First-principles data

r²SCAN+SOC gives Pb3S2Se (010) in Immm (d_slab = 12.0 Å) a calculated Eg of 1.1 eV.